Simulation summary

According to HSE06 on r²SCAN geometries, aluminum-doped c-ZnS (F-43m) (Al on 6.25% of Zn sites, 1.6×10²¹ Al atoms per cm³) (neutral dopants in a periodic supercell, undoped r2SCAN lattice parameters, without SOC) (remark: not checked against measurements; the sampled k-points may miss some valleys) has an εF − εc for the undoped host with a jellium background at matched electron concentration of 1.279 eV.
At the DD-PBE0 on HSE06 geometries level, the zirconium–zirconium complex (Zr_Al–Zr_Al) in alpha-Al2O3 (charge -1, spin 1/2, about Ci symmetry, nucleus: Al with 6 O at 1.85 to 2.00 Å, 2.91 Å from the atom with the most spin, mean of 2 alike) shows a quadrupole coupling constant CQ(²⁷Al) of 2.69 MHz and a local spin population from Voronoi analysis of 0.002 electrons.
At the HISS level, the hydrogen–hydrogen complex (H_i–H_i) in beta-Si3N4 (M_tot = 1 μ_B at q = -1, M_tot = 0 μ_B at q = -2, metastable state at q = -2) (remark: one charge is never the lowest (negative U); a lower electronic state was found; the pair isn't bound at some charges; such barriers missed their lab check, and real ones can be far lower) shows an Eb,n (classical, CC diagram, q = -1 before capture) of 0.27 eV, a Marcus barrier height for electron trapping at the defect with charge -1 of 0.25 eV and a Marcus barrier height for hole trapping at the defect with charge -2 of 2.35 eV.
According to HSE, the tin–oxygen complex (Sn_Hf–O_i) in baddeleyite-type HfO2 (charge +1, spin 1/2, about C1 symmetry, nucleus: O with 1 O at 1.37 Å and 2 Hf at 2.16 to 2.55 Å, part of the defect and with the most spin) has a ¹⁷O isotropic hyperfine coupling constant of -48.0 MHz, a ¹⁷O dipolar hyperfine coupling T (A∥ = a_iso + 2T) of -102 MHz, a local spin population from Voronoi analysis of 0.551 electrons, a spin-up minus spin-down s occupation in the atom's PAW sphere of 0.009 electrons and a net p-electron spin within the atom's projector augmented-wave sphere of 0.501 electrons.
At the r²SCAN level, an interstitial Co atom in amorphous hydrogenated silicon carbonitride, a-SiCN:H, containing 21 at.% H (q = 0 e, averaged over the simulation cells) (remark: not checked against measurements; the glass is a bond-switching model; the guest binds to a flaw of the glass in some cells; charge or spin leaves the guest in some cells; an electronic state is unsure) shows a ΔE‡ for 10 Å migration from the lowest-energy site of 2.52 eV.
At the PBE0-D3(BJ)/SMD//B3LYP-D4 level, Al–N bond cleavage in AlCl2(H2O)-NH2 (a cluster model of AlN) by H3PO4 in aqueous solution (3 additional explicit H₂O, etchant at 1 mol L⁻¹, path starting with binding of the new group at the metal center) (remark: this method missed its lab check; includes the metal's uptake of water; the metal may hold too few waters) shows a ΔG(separated reactants → product complex) at 25 °C of -53.5 kJ/mol.
According to PBEsol ΔSCF on r²SCAN+rVV10 geometries, a surface N atom (bonded to 3 Al, and to C of the adsorbate; level with the adsorbate-free surface's top heavy atom) beside intact adsorbed Ru(EtCp)2 on clean AlN(10-10) (surface coverage 0.59 nm⁻²) (remark: its lab check passed, but had no case like this; partly dissociated, with a bond stretched by over 18%) has an EB(N 1s) (adsorbate-free surface E_vac = 0, calibrated to one experimental line) of 402.11 eV and a N 1s BE shift from the substrate signal of 0.76 eV.
According to ωB97M-V/C-PCM//B3LYP-D4, the Si-Si bond-breaking attack of OH⁻(aq) on the SiF3-SiH2F cluster model of silicon (extra explicit waters: 3, etchant: 1 M, mechanism: associative) (remark: this method missed its lab check; the change with temperature is unreliable) has a log10 of the Eyring rate constant per bond (s⁻¹) at 80 °C and 1 M etchant of 1.6.
At the PBEsol on r²SCAN+rVV10 geometries level, a vacuum-separated ZrO2 (100) slab containing 6 cation planes and constructed from the antipolar orthorhombic structure (space group Pbca) (NH3 adsorbed on both surfaces at 1 per 27 Å² each, indexed to lattice parameters 10.1, 5.3 and 5.1 Å) (remark: not checked against measurements; the bare film is only metastable) shows a mean NH3 uptake energy per molecule, relative to the adsorbate-free film (negative if downhill) of -1.421 eV.
At the optB88-vdW//rev-vdW-DF2 level, an adlayer of CH3CH(CH2)CH3 on Al-terminated D023-ZrAl3(110) (1.47 nm² cell) (remark: not checked against measurements; the surface itself rearranges; may be far too high, as forms that rebuild the surface were set aside) shows a mean reaction energy per adsorbate for forming the adlayer from CH4(g) and H2(g), at 6.1 nm⁻² of 2.76 eV.
At the ωB97X-D3(BJ) level, the gas-phase proton-transfer reaction Mo(CH2CHCH2)4 + HCl → Mo(CH2CHCH2)3Cl + CH3CHCH2 shows a Mo–C bond distance (reacting bond, first reactant) of 2.29 angstrom, a MBO(Mo–C) for the reacting bond in the first reactant of 1.93, a q(Mo) (Hirshfeld, reactant 1) of 0.48 e, a length of the reacting H–Cl bond in the second reactant of 1.28 angstrom and a Mayer bond order of the reacting H-Cl bond in the second reactant of 0.99.
According to ωB97M-V/SMD//B3LYP-D4 with no outer waters, the aqueous conversion of [Zr(C5H8NO4)(OH)3(H2O)] (distorted octahedral, singlet, ligand bound by 2 carboxyl O, protonated at amine N) to [Zr(C5H7NO4)(OH)2(H2O)] (octahedral, singlet, ligand bound by 1 amine N and 2 carboxyl O) (balanced by liquid water; ligand, in any protonation state: L-glutamate) (remark: not checked against measurements) has a standard Gibbs energy difference (products − reactants) at 25 °C of 0.2 kJ/mol.
According to r²SCAN, hydrogen interstitial (H_i) in a-In-Ga-Mg-O with In:Ga:Mg = 1:1:1 (q = -1, hydroxyl, r(O–Mg) = 1.96 Å, r(O–In) = 2.08 Å, r(H···O) = 1.78 Å for the next-nearest O) (remark: a learned potential made the glass; this method's wavenumbers just missed their lab check) has a harmonic vibrational frequency of the O-H stretch of 3288 cm-1, an O-H bond length of 0.986 angstrom and a Bader net charge on hydrogen of 0.59 e.
At the r²SCAN+rVV10//rev-vdW-DF2 level, Al(CH3CH(CH2)CH3)3 adsorbed on Al-terminated θ-CuAl2(001) precovered with 1.6 Me-amd per nm² (1.83 nm² cell, Me-amd: N,N'-dimethylacetamidinate) (remark: the same calculation in rev-vdW-DF2 missed its lab check on clean surfaces) shows a binding energy to the surface (negative if bound) of -1.38 eV.
According to r²SCAN+rVV10, the reaction Ti-O + CH3OH → Ti-OCH3 + H-O of one molecule with one Ti-O bond in amorphous TiO2 (at one 1.97 Å bond picked as typical, with the attacked Ti bonded to 6 O, and the leaving O to 3 Ti at angles of 102° and 145° to the bond, in the product) (remark: a learned potential made the glass; other bonds change too; the attacked bond doesn't fully break) has a Bader charge on the attacked Ti atom of 2.33 e, a Bader effective charge of the departing O atom of -1.27 e, a net atomic charge of the molecule's O from Bader analysis of -1.19 e and a partial charge (Bader) on the transferred H of 0.64 e.
According to harmonic transition-state theory on RPBE//rev-vdW-DF2, CH2CH(CH2)O(ads) → CH2CH(CH)O(ads) + H(ads) on the Ir(100) surface has a log10 of the forward rate coefficient in s⁻¹ at 200 °C of 8.1, a log10 of the forward rate coefficient in s⁻¹ at 300 °C of 9.0, a log10 of the forward rate coefficient in s⁻¹ at 400 °C of 9.7 and a log10(k_rev/s⁻¹) at 300 °C, per site at unit coverages of 8.0.